Calculated properties

When thermal atomic layer deposition of NiAl by sequential pulses of NiCl2 and AlH3(N(CH3)3) on the Al/Ni-terminated NiAl(110) surface (doses: 10 Pa for 2 s then 100 Pa for 10 s, with 5 s purges) is calculated with a mean-field microkinetic model on optB88-vdW//rev-vdW-DF2 (worse than guessing on published processes) (remark: this model missed its lab check; growth from the precursor alone may be false; unlimited, CVD-like growth from an endless supply of gas, off the film's composition, with solid NiCl2 favoured; the amount may depend on the film's assumed reach; the co-reactant alone keeps depositing its own metal), the net number of Al atoms deposited per unit area per cycle at 300 °C is 1.2e+07 atoms/nm² and the net number of Ni atoms deposited per unit area per cycle at 300 °C is 34 atoms/nm².
We ran a mean-field microkinetic model on r2SCAN+rVV10//rev-vdW-DF2 (worse than guessing on published processes) on thermal ALD of RuAl on Al-terminated RuAl(100) from RuCl4, then AlH3(N(CH3)3) (doses: 10 Pa for 2 s then 100 Pa for 10 s, with 5 s purges) (remark: this model missed its lab check; growth from the precursor alone may be false; some by-products' volatility is assumed; the precursor may be bound too weakly, as this method favours another spin; growth, off the film's composition; the co-reactant alone keeps depositing its own metal) and found that its net number of Al atoms deposited per unit area per cycle at 300 °C is 3.4 atoms/nm² and its net number of Ru atoms deposited per unit area per cycle at 300 °C is 5.2 atoms/nm².
When TiAl growth by thermal ALD from TiBr4 followed by Al(CH3)2Cl and finally H2 on a γ-TiAl(110) substrate with Al termination (doses: 10 Pa for 2 s then 100 Pa for 10 s then 100 Pa for 10 s, with 5 s purges) is calculated with a mean-field microkinetic model on optB88-vdW//rev-vdW-DF2 (worse than guessing on published processes) (remark: this model missed its lab check; saturation is unsure, as dense layers rebuild the surface; no growth of TiAl, with solid C favoured; that may be false, as this functional puts deposition too far uphill; the co-reactant alone keeps depositing its own metal; not yet steady), the net number of Al atoms deposited per unit area per cycle at 300 °C is 0.37 atoms/nm² and the net number of Ti atoms deposited per unit area per cycle at 300 °C is 0.00 atoms/nm².